{"formula": "H_i in a-InGaZnO4", "case": "sample #5 (168 atoms), Fermi level at the CBM, relative to ½H2", "xc": "DFT-HSE06", "remark": "a learned potential made the glass; the activation energy is too high, to judge by measurements", "formation energy of the most stable site plus percolation barrier for migration, charge +1 [eV]": 0.33}